Cd2Zn4TeSSe4 (space group P1) | DFT-LDA | computed bandgap energy 0.68 eV